Simulation summary

Within optB86b-vdW, Mg2SiGeP2As2 (P1) (P1 order with 50% unlike pairs) (remark: doubtful: it includes the strain energy of another functional's geometry) is found to have an E_rel (reference: C2 ordering, 67% unlike pairs) of 3.007 meV per atom.